crystal	space group	case	functional	V/N [Å³ per atom]
ordered Ge$_{1.5}$Si$_{1.5}$N$_4$	C2, no. 5	-	DFT-PBE	10.6
ordered Hf$_{0.25}$Zr$_{0.25}$Ti$_{0.5}$Si	Pm, no. 6	under biaxial strain of -1% in the (001) plane	PET-OMat-S (machine-learned potential)	16.1